monoclinic HfO2 in P21/c, C on O's site next to W on Hf's site, charge -1, spin 1/2, on the O site with 4 Hf at a mean 2.20 Å, about C1 symmetry, nucleus: Hf with 6 O at 2.06 to 2.24 Å and 1 C at 2.29 Å, 3.53 Å from the atom with the most spin
functional: DD-PBE0 on HSE06 geometries
∫(ρ↑ − ρ↓) dV over the atom's Voronoi cell: -0.007 electrons

4H-SiC, arsenic at the silicon position neighboring chlorine at the carbon position (As_Si–Cl_C), 4H polytype, charge +1, spin 1/2, on the hexagonal site of C and the hexagonal site of Si, about Cs symmetry, nucleus: Si with 4 C at 1.88 to 1.90 Å, 2.65 Å from the atom with the most spin, mean of 2 alike
functional: r²SCAN on HSE06 geometries
∫(ρ↑ − ρ↓) dV over the atom's Voronoi cell: 0.050 electrons